DFT-LDA predicts that iron palladium (R3̄m, rhombohedral) (P = 1.5 GPa) (remark: doubtful: it includes the strain energy of another functional's geometry) has an enthalpy relative to the CsCl type structure of -92.69 meV/atom.

PBE+D2 gives CoFe (R-3m) (at 7.5 GPa) (remark: doubtful: it includes the strain energy of another functional's geometry) an enthalpy relative to the CsCl type structure of 92.17 meV/atom.